DFT results

r²SCAN+rVV10 gives cubic Sn4Cd4AgRh4Li3 in No. 215 a density of 8.91 g/cc, a formation energy with respect to competing phases of 59 meV/atom, an E_coh per atom of 3.49 eV atom⁻¹ and an electronic DOS g(EF) of 0.48 per eV per atom.

r2SCAN gives rhombohedral Lu2LiTe4 in No. 166 a density of 6.66 g/cc, a formation energy with respect to competing phases of 96 meV/atom, an E_coh per atom of 4.05 eV atom⁻¹ and an electronic DOS g(EF) of 0.39 per eV per atom.

r²SCAN+rVV10 gives triclinic WKTe2 in No. 2 a density of 7.40 g/cc, a formation energy with respect to competing phases of 261 meV/atom and an E_coh per atom of 3.90 eV atom⁻¹.

r²SCAN+U predicts that orthorhombic Ni3CuBi7AsO24 in No. 67 has a density of 8.14 g/cc, a formation energy with respect to competing phases of 58 meV/atom and an electronic DOS g(EF) of 0.06 per eV per atom.

r2SCAN predicts that monoclinic CdLi2SiTe2S2 in No. 5 has a density of 3.93 g/cc, a formation energy with respect to competing phases of 55 meV/atom and an E_coh per atom of 3.28 eV atom⁻¹.

HSE06 predicts that orthorhombic Ta2Ti2CrAlO12 in No. 65 has a density of 6.42 g/cc and a formation energy with respect to competing phases of 31 meV/atom.

r2SCAN gives orthorhombic NiCo in No. 51 a density of 9.19 g/cc, a formation energy with respect to competing phases of -9 meV/atom, an E_coh per atom of 4.71 eV atom⁻¹ and an electronic DOS g(EF) of 0.55 per eV per atom.

PBEsol gives rhombohedral TaZr2KON3 in No. 160 a density of 7.62 g/cc, a formation energy with respect to competing phases of 92 meV/atom and an electronic DOS g(EF) of 0.33 per eV per atom.

r2SCAN gives hexagonal Pt3B in No. 193 a density of 18.22 g/cc, an E_coh per atom of 6.03 eV atom⁻¹ and an electronic DOS g(EF) of 0.331 per eV per atom.

r2SCAN gives rhombohedral Au2Ti9Si2C4N2 in No. 166 a density of 6.80 g/cc, a formation energy with respect to competing phases of 40 meV/atom, an E_coh per atom of 6.23 eV atom⁻¹ and an electronic DOS g(EF) of 0.36 per eV per atom.

r2SCAN predicts that rhombohedral TaScYb2O6 in No. 146 has a density of 8.85 g/cc, a formation energy with respect to competing phases of 43 meV/atom and an E_coh per atom of 6.76 eV atom⁻¹.

r²SCAN+U+rVV10 gives monoclinic MoB2O6 in No. 13 a density of 3.60 g/cc and a formation energy with respect to competing phases of 52 meV/atom.

r²SCAN+U predicts that Y2V2Si3O12 in I41/acd has a density of 4.29 g/cc and a formation energy with respect to competing phases of 38 meV/atom.

r2SCAN predicts that HgIn2S4 in Fd-3m has a density of 5.66 g/cc, a formation energy with respect to competing phases of -27 meV/atom and an E_coh per atom of 3.08 eV atom⁻¹. In the lab, it shows a density of 5.79 g/cm³ (spinel).

r²SCAN+rVV10 gives SnNbS3 in P-1 a density of 4.58 g/cc, a formation energy with respect to competing phases of 52 meV/atom, an E_coh per atom of 4.81 eV atom⁻¹ and an electronic DOS g(EF) of 0.31 per eV per atom.

r2SCAN gives orthorhombic SnGaNi in No. 64 a density of 8.12 g/cc, a formation energy with respect to competing phases of 132 meV/atom, an E_coh per atom of 3.74 eV atom⁻¹ and an electronic DOS g(EF) of 0.31 per eV per atom.